Calculated properties

rev-vdW-DF2 gives Te2As2Se (R-3m) (remark: without LO-TO splitting) a highest Γ-point phonon frequency of 214 1/cm.
r²SCAN predicts that MgY2HfO6 (R-3) has a stiffness matrix element C13 of 39.50 GPa, a stiffness matrix element C33 of 137.6 GPa, a stiffness matrix element C44 of 51.57 GPa, a Poisson's ratio (Hill) of 0.246, a v_L (polycrystal) of 5.836 km/s and a polycrystalline shear wave velocity of 3.385 km/s.
HSE06 predicts that Mn2InGe (P4/mmm) (remark: doubtful: it relaxed to a cell whose proportions differ from the given one's by over 8%) has a D(E) averaged from about 0.2 eV below to about 0.2 eV above E_F of 0.355 states/eV per atom, a spin polarization near E_F of -33.33 %, a modulus of rigidity (Hill average) of 19.67 GPa, an isotropic Young's modulus in the Voigt–Reuss–Hill (VRH) scheme of 53.53 GPa, a stiffness matrix element C11 of 95.51 GPa and a stiffness matrix element C12 of 53.32 GPa.
r²SCAN gives NaCa2AlS4 (I-42m) a V/N of 25.9 A^3/atom.